Computed values

rev-vdW-DF2 predicts that substitutional Zr at a lattice site 2.3 Å below the stepped Ru(101̄5) surface has a vertical position of Zr above the clean surface's outermost atoms of -2.23 angstrom, an off-site displacement of Zr of 0.07 angstrom, a shortest Zr–Ru distance of 2.59 angstrom, a Bader charge on Zr of 1.44 e and a maximum host-atom displacement of 0.16 angstrom. r2SCAN gives an In atom (bonded to 5 O; 2.69 Å from the defect) at interstitial H (charge +1; as a hydroxyl; nearest metals Ga at 2.5 Å, In at 2.6 Å, In at 2.7 Å, Ga at 2.9 Å and Zn at 3.0 Å) in amorphous In-Ga-Zn-O (In:Ga:Zn = 1:1:2) (remark: such values missed their lab check, which had only other elements; a learned potential made the glass) a quadrupole coupling constant C_Q of ¹¹⁵In of -244 MHz and an asymmetry parameter η of the electric field gradient tensor of 0.41. rev-vdW-DF2 predicts that the band of the umbrella of CH3 bonded to Ga (one mode per cell) at the reacting site before the step AlMe2* → AlMe* + Me* (earlier: AlMe3 monomer dissociates at its bond to Me) on clean a-InGaZnO₄ (cell area 1.2 nm²) (remark: not checked against measurements; one small patch, and a learned potential made the glass) has a per-cell infrared absorption intensity for light polarized normal to the surface of 0.2 km/mol. DD-PBE0 on HSE06 geometries predicts that the (Sr(Hf) + V(O)) complex in orthorhombic HfO₂ [Pca2₁] (charge +1, spin 1/2, on the O site with 3 Hf at a mean 2.10 Å, about C1 symmetry, nucleus: Hf with 7 O at 2.05 to 2.26 Å, 2.08 Å from the atom with the most spin) (remark: this charge is never the stable one; the electron may be partly the host's own; the isotropic part lacks core polarization) has a ¹⁷⁷Hf isotropic hyperfine parameter a_iso of -21.2 MHz and a dipolar ¹⁷⁷Hf hyperfine coupling constant T (A∥ = a_iso + 2T) of -0.63 MHz.